Calculations on interstitial C near the interface of nitrided SiO2 on the polar faces of 4H-SiC (0.6 Å into the amorphous SiO2 from interface 2, the C face, (000-1), of 4H-SiC against nitrided SiO2, bonded to 2 C at charge +2, bonded to 1 C + 3 Si at charge -2) with HISS (remark: one site in one model; one charge is only metastable; includes a wider rearrangement of the stack; its depth differs with its charge; the same calculation in HSE06 missed its lab check) yield a -1/-2 CTL referenced to the 4H-SiC VBM of 4.91 eV.